[DFT (PBEsol)] AlMg₂Y₃ (space group No. 123), on the lattice of Y3Ag2Al: c-axis resistivity–mean free path product = 15.18 10⁻¹⁶ Ω m²
[DFT (r2SCAN)] Zn₃PtBa (space group No. 107): c-axis resistivity–mean free path product = 18.39 10⁻¹⁶ Ω m²
[DFT (r2SCAN)] Ru2CuAl3 (space group P3m1), on the lattice of Ag2CuAl3 (remark: doubtful): c-axis resistivity–mean free path product = 83.29 10⁻¹⁶ Ω m²
[DFT (PBEsol)] Rh₃YB₂ (space group No. 191): c-axis resistivity–mean free path product = 5.679 10⁻¹⁶ Ω m²
[DFT (r2SCAN)] Ga₃AuLa (space group No. 107): c-axis resistivity–mean free path product = 23.89 10⁻¹⁶ Ω m²
[DFT (PBEsol)] CaCu2Ge2 (space group I4/mmm): c-axis resistivity–mean free path product = 9.291 10⁻¹⁶ Ω m²
[DFT (r2SCAN)] AgRuSc₂C (space group No. 123): c-axis resistivity–mean free path product = 9.939 10⁻¹⁶ Ω m²
[DFT (r2SCAN)] Au₂CaSi₂ (space group No. 139): c-axis resistivity–mean free path product = 12.91 10⁻¹⁶ Ω m²